First-principles data

formula	space group	system	method	isomer shift against a source of ¹⁸⁹Ir (Os) [mm/s]
OsAsTe	P21/c, No. 14	189Os Mössbauer spectrum	r²SCAN	0.84
Li2OsBr6	P-31m, No. 162	189Os Mössbauer spectrum	r2SCAN+rVV10	1.15